Computed values

Compound & Space group & Case & Functional & Remark & Result \\
\hline
Ag3Cu4 & I4/mmm & Ni substituting for Ag (12-fold site), 1 in 15 & DFT-PBEsol & - & average DOS within approximately ±0.4 eV of the Fermi level 0.317 states/eV per atom \\
δ-Sb$_{2}$Te & - & iodine substituting for tellurium (6-fold site), 1/12 substitution & r2SCAN+D3(BJ) & - & unit cell dimension a 4.328 Å; cell length c 17.69 Å; ⟨d⟩ from the doped site to its 6 NNs 3.282 Å; per-atom volume change ΔV/V$_{0}$ 0.556 % \\
Cs2Sr2AsBi & P4mm & Ge substituting for Bi, 1 in 4 & DFT-HSE06 & doubtful & calculated largest spacing between adjacent energy levels near the Fermi level 0.634 eV; calculated E$_{gap}$ (HOMO-LUMO) 0.634 eV \\
BaCoF$_{6}$ & R-3m, rhombohedral & neutral barium vacancy, simulation box of 32 atoms & r2SCAN+rVV10 & - & net magnetic moment of the simulation cell (spin only) 18 μB; largest local spin magnetic moment μ$_{spin}$ 3.233 μB \\
MgCo5Ga4 & P4/mmm & (110) surface, 8.1 Å film & HISS & doubtful & largest local spin magnetic moment μ$_{spin}$ 1.862 μB \\
Al$_{3}$BAs$_{3}$P & Cm, monoclinic & - & DFT-PBEsol & - & longitudinal sound velocity v$_{l}$ (polycrystalline) 6.452 km/s; v$_{t}$ (polycrystal) 3.686 km/s; Debye temperature Θ$_{D}$ from the average sound velocity 450.9 K \\
dicopper tin trisulfide & Imm2, orthorhombic & - & DFT-PBEsol & - & average DOS within approximately ±0.2 eV of the Fermi level 0.067 states/eV per atom \\
CrRu5Al4 & P4/mmm & (110) surface, 6.3 Å film & DFT-PBEsol & - & work function Φ 4.86 eV \\
MgIrRhAl & F-43m, cubic & neutral magnesium vacancy, simulation box of 32 atoms & DFT-PBEsol & - & average DOS within approximately ±0.4 eV of the Fermi level 0.461 states/eV per atom \\
MnZnFe$_{4}$O$_{8}$ & F-43m, cubic & - & r2SCAN+rVV10 & doubtful: the average over energy may be far from the value at the Fermi level itself, and can even change the other way & average DOS within approximately ±0.4 eV of the Fermi level 0.308 states/eV per atom \\
LiVSe2 & R3m & (11-20) surface, 13.4 Å film & DFT-PBEsol & - & VBM depth below vacuum 4.62 eV \\
(100) ordered Mn$_{2}$Ga$_{0.5}$Al$_{0.5}$ surface & Cmmm, orthorhombic & thickness t = 5.8 Å & DFT-PBEsol & doubtful & net magnetization 0.01 μB per atom \\
MnAt$_{2}$ & C2/m, monoclinic & - & DFT-PBEsol & - & largest local spin magnetic moment μ$_{spin}$ 4.732 μB \\
(100) ScFe$_{4}$As$_{2}$ surface & P4$_{2}$/mnm, tetragonal & thickness t = 3.5 Å & DFT-PBEsol & - & surface energy per unit area 1.93 J m⁻² \\
ordered Cs$_{0.5}$Li$_{0.5}$Cl & P4/nmm, tetragonal & bromine substituting for chlorine (6-fold site), 1/16 substitution & DFT-r2SCAN & - & unit cell dimension a 4.922 Å; cell length c 9.519 Å; mean shortest interatomic distance from the doping site 2.514 Å; per-atom volume change ΔV/V$_{0}$ 1.014 % \\
(11-20) BaZrPd$_{2}$Sb$_{2}$ surface & P-3m1, trigonal & thickness t = 9.1 Å & DFT-r2SCAN & doubtful: the gap is so narrow that the bands may be crossed or inverted & calculated bandgap energy 0.06 eV \\
TiNb2Mo & Fm-3m & - & SG4 & - & average DOS within approximately ±0.2 eV of the Fermi level 1.513 states/eV per atom; average band velocity magnitude at E$_{F}$ 4.401 10⁵ m/s \\
GaNbO4 & P2/c & - & DFT-PBEsol & - & calculated bandgap energy 3.09 eV \\
Ru$_{2}$Rh$_{3}$CoAl$_{6}$ & I4/mmm, tetragonal & - & SCAN+rVV10 & doubtful & average DOS within approximately ±0.4 eV of the Fermi level 0.257 states/eV per atom \\
Sc6RuTe2 & P31m & Hf substituting for Sc (11-fold site), 1 in 18 & DFT-HSE06 & doubtful: the cells may differ in a second way, such as a distortion that only some of them made, so their differences needn't come from the stated change & substitution energy E$_{sub}$ 0.63 eV \\
CeTeCl & P4/nmm, tetragonal & - & DFT-r2SCAN & - & average DOS within approximately ±0.2 eV of the Fermi level 3.185 states/eV per atom; degree of spin polarisation around E$_{F}$ 99.56 %; largest local spin magnetic moment μ$_{spin}$ 0.928 μB \\
VWCo$_{2}$Ge$_{2}$ & Pmn2$_{1}$, orthorhombic & - & SOGGA & - & average DOS within approximately ±0.4 eV of the Fermi level 0.785 states/eV per atom \\
(001) SrYO surface & C2/m, monoclinic & thickness t = 7.8 Å & HISS & - & calculated bandgap energy 0.00 eV \\
ThOI$_{2}$ & R3m, rhombohedral & 2D sheet, layer number N = 1 & HSE06+D3(BJ) & - & calculated direct gap E$_{g}$,dir 2.538 eV \\
(11-20) SnGe$_{4}$Se$_{2}$Te$_{3}$ surface & R3m, rhombohedral & thickness t = 4.1 Å & DFT-r2SCAN & - & VBM depth below vacuum 4.93 eV \\
MoIr$_{2}$Co & I4/mmm, tetragonal & - & SevenNet-0 (machine-learned potential) & - & atomic volume 13.9 A^3/atom \\
CrMn$_{2}$Al & P4/mmm, tetragonal & neutral manganese vacancy, 32 atoms per supercell, pure elements as reference & DFT-PBEsol & doubtful & defect formation enthalpy ΔH$_{f}$ 1.61 eV \\
C15 TaV$_{2}$ & - & antimony substituting for tantalum, 1/8 substitution & TM & - & substitution energy E$_{sub}$ -0.07 eV \\
CaLa2CBi & P4/mmm & - & PET-OMat-S (machine-learned potential) & - & formation energy from the elements -0.51 eV/atom \\
Cr$_{2}$ZnC & P6$_{3}$/mmc, hexagonal & neutral zinc vacancy, simulation box of 32 atoms & DFT-r2SCAN & doubtful & net magnetic moment of the simulation cell (spin only) 25.09 μB; largest local spin magnetic moment μ$_{spin}$ 2.259 μB \\
La4YGa5 & P4/mmm & - & DFT-PBEsol & - & atomic volume 24.8 A^3/atom \\
Ti$_{2}$ZrMoSe$_{8}$ & C2/m, monoclinic & - & PET-OMat-S (machine-learned potential) & doubtful: it includes the strain energy of another functional's geometry & formation energy from the elements -0.96 eV/atom \\